## reaction Ru(Me-amd)2(CO)2* + O* → Ru(CH3NC(CH3)NCH2)(Me-amd)(CO)2* + OH* on Ru(0001) precovered with 7.5 O per nm², 1.59 nm² cell, Me-amd: N,N'-dimethylacetamidinate
harmonic transition-state theory on rev-vdW-DF2 results
remark: this method missed its lab check on clean surfaces' barriers; may be too fast, as any rise to the separated fragments isn't counted
log10 of the forward reaction rate per site in s⁻¹ at unit coverages and 200 °C: -3.6
log10 of the forward reaction rate per site in s⁻¹ at unit coverages and 300 °C: -0.8
log10 of the forward reaction rate per site in s⁻¹ at unit coverages and 400 °C: 1.2